DFT results

Within r2SCAN meta-GGA, the (102) MnZn3Se4 surface (I-42m) (terminated by MnZn3Se4 over MnZn3Se4) is found to have a calculated surface band gap of 1.86 eV. the (112) ZnCdSe2 surface (P-4m2) (terminated by Se over CdZn) was studied in r²SCAN+rVV10, where its calculated surface band gap equals 1.30 eV. Within r2SCAN meta-GGA, the (001) orthorhombic AlDyO3 surface (terminated by 2 O over O) (remark: 4f levels left out) is found to have a calculated surface band gap of 4.10 eV. the (211) cubic perovskite SrSiO3 surface (terminated by a half layer of O over SrSiO) was studied in r2SCAN meta-GGA, where its calculated surface band gap equals 3.61 eV. Within r2SCAN meta-GGA, the (111) surface of MgF2 (Pa-3) (ending in 3 F over Mg4F2) is found to have a calculated surface band gap of 7.38 eV. the (100) CrNaSi2O6 surface (C2/c) (terminated by a half layer of NaCr over O) was studied in r²SCAN+U, where its calculated surface band gap equals 2.06 eV. the (0001) Cr2SrK2O8 surface (R-3m) (terminated by K over 3 O) was studied in r2SCAN meta-GGA, where its calculated surface band gap equals 3.14 eV. the (10-10) CaAl2Si2-type Mg2BaAs2 surface (P-3m1) (terminated by a half layer of Ba over MgAs) was studied in r²SCAN+rVV10, where its calculated surface band gap equals 1.40 eV. Within r²SCAN+U, the (012) surface of Hf2MoO6 (P-1) (ending in O over O and Hf2MoO2) is found to have a calculated surface band gap of 1.32 eV. Within r2SCAN meta-GGA, the (001) surface of α-Ca(BH4)2 (Fddd) (ending in 2 H over BH2) is found to have a calculated surface band gap of 5.12 eV. Within r²SCAN+rVV10, the (10-1) Sn2Se3S surface (P-1) (terminated by 2 Se (out of Sn2Se3) over Sn2Se (out of Sn2Se3) and S) is found to have a calculated surface band gap of 0.71 eV. Within r2SCAN meta-GGA, the (010) GaMgF5 surface (C2221) (terminated by 2 F over Mg) is found to have a calculated surface band gap of 6.60 eV. the (010) CrVO4-type FePO4 surface (terminated by a half layer of Fe over 2 O) was studied in r²SCAN+U, where its calculated surface band gap equals 2.17 eV. Within r2SCAN meta-GGA, the (100) surface of NaMg(SO4)F (C2/c) (ending in O over O and NaMgSF) is found to have a calculated surface band gap of 6.20 eV. the (0001) ZrSe2 surface (R-3m) (terminated by Se over Zr) was studied in r²SCAN+rVV10, where its calculated surface band gap equals 0.55 eV. Within r²SCAN+U, the (100) MnPO4F surface (P-1) (terminated by a half layer of Mn over F) is found to have a calculated surface band gap of 0.76 eV.